formula  space group  method  result
K₂PdBrF₃  #28  r2SCAN+rVV10  ρ_calc 3.70 g/cc; ΔE vs. competing phases 35 meV atom⁻¹; cohesive energy (E_coh) 3.59 eV per atom
Li₂VS₂  #164  r2SCAN+rVV10  volume 15.2 Å^3/atom
cesium magnesium bromide (CsMgBr₃)  #194  r2SCAN+rVV10  ρ_calc 4.14 g/cc; ΔE vs. competing phases -39 meV atom⁻¹; cohesive energy (E_coh) 3.32 eV per atom
Zr₂VFe₃  #194  r2SCAN  maximum atomic magnetic moment μ_max 2.44 μB; magnetic polarization J 0.48 T; unsigned degree of spin polarisation at EF 25 %